PBEsol predicts that a neutral W vacancy in a sheet of WSSe (36-atom cell, from the pure elements) has an E_f of 6.2 eV.
PBEsol gives a neutral O vacancy in cristobalite-type boron orthophosphate (I-4) (pure-element reservoirs, 30-atom supercell) an E_f of 4.6 eV.
r2SCAN gives a neutral Nb vacancy in HfNbCN (R3m) (pure-element reservoirs, 28-atom supercell) an E_f of 3.1 eV.
PBE predicts that a neutral Ga vacancy (site 2 of 2) in Ga5AlN6 (P31m) (36-atom cell, from the pure elements) (remark: doubtful) has an E_f of 7.0 eV.